{"formula": "KSr4B3N6", "sg": "Im-3m", "xc": "r2SCAN", "magnetic moment [Bohr magnetons per atom]": 0.00}
{"formula": "monoclinic CaSrSiO4", "sg": "P2_1/c", "xc": "DD-r²SCANH with spin-orbit coupling", "DD-r²SCANH E_g(min. direct) − E_g(fundamental) [eV]": 0.00}